| crystal | symmetry | theory | remark | enthalpy of formation [eV per atom] | measured |
|---|---|---|---|---|---|
| rhombohedral InCoS2 | R-3m | HSE06 | doubtful: it includes the strain energy of another functional's geometry | -0.41 | - |
| monoclinic Hg4Mg2SeTe5 | Cm | WC | doubtful: it includes the strain energy of another functional's geometry | -0.41 | - |
| orthorhombic RuCo4Si5 | Cmmm | PBEsol | - | -0.54 | - |
| hexagonal EuZnBi | P63/mmc | HSE06 | doubtful: it includes the strain energy of another functional's geometry | -0.50 | - |
| Al3AsS3 | Cm | r2SCAN | - | -1.05 | - |
| monoclinic MnGe3SSe3 | Cm | PBEsol | not the ground state | -0.25 | - |
| tetragonal NdBiSbO4Cl | I4/mmm | PBEsol | - | -2.08 | - |
| rhombohedral TlTaF6 | R-3m | OFR2 | doubtful: it includes the strain energy of another functional's geometry | -2.87 | - |
| kotulskite (PdTe) | - | LDA | doubtful: it includes the strain energy of another functional's geometry | -0.31 | formation enthalpy = -39 kJ/mol, or -0.2 eV/atom (298 K) |
| orthorhombic Li3BrI2 | Imm2 | r2SCAN | - | -1.63 | - |
| trigonal AuAgF6 | P-3 | PBEsol | - | -0.94 | - |
| cubic WCo2Al | Fm-3m | RPA@PBEsol | doubtful: it includes the strain energy of another functional's geometry | -0.10 | - |
| hexagonal Mn5Pt | P-62m | RPA@r2SCAN | - | -0.10 | - |
| monoclinic In3Al3S2Te4 | Cm | r2SCAN | doubtful: it includes the strain energy of another functional's geometry | -0.55 | - |
| RuInO4 | P21/c | LDA | doubtful: it includes the strain energy of another functional's geometry | -1.50 | - |
| monoclinic TlZnI3 | C2/m | LDA | - | -0.84 | - |
| tetragonal SrPbCo4C4 | I422 | MACE-MPA-0 (machine-learned potential) | - | 0.37 | - |
| monoclinic CuRhI6 | C2/m | rev-vdW-DF2 | - | -0.46 | - |
| Pb5CdSeTe5 | P3m1 | PET-OMAD-S (machine-learned potential) | - | -0.37 | - |
| tetragonal Zr2Ti2BiSb | I4mm | SevenNet-0 (machine-learned potential) | - | -0.51 | - |
| PdFe2Te4 | C2/m | PBEsol | - | -0.17 | - |
| TiCo3Al2 | P4/mmm | BLYP | doubtful: it includes the strain energy of another functional's geometry | -0.52 | - |
| orthorhombic Ti2TaNi | Ama2 | SevenNet-0 (machine-learned potential) | - | -0.19 | - |
| orthorhombic Be8HfTa3 | Fmmm | PET-MAD-S 1.6 (machine-learned potential) | - | -0.24 | - |
| HfNbSi2C4 | P3m1 | LDA | doubtful: it includes the strain energy of another functional's geometry | -0.01 | - |
| monoclinic Ta2Ti3Si4 | P21/c | revTPSS | doubtful: it includes the strain energy of another functional's geometry | -0.84 | - |
| Pd5AuP | P4/mmm | PET-MAD-S 1.6 (machine-learned potential) | - | -0.35 | - |
| CdGePAs | P1 | PBEsol | - | -0.07 | - |
| TiAu4 | I4/m | HSE06 | - | -0.27 | - |
| Al5PtNi2 | I4/mmm | r2SCAN | - | -0.60 | - |
| orthorhombic Cu2ZnSnSeTe3 | Ama2 | r2SCAN | - | -0.31 | - |
| rhombohedral GaSCl | R3m | N12 | doubtful: it includes the strain energy of another functional's geometry | -0.88 | - |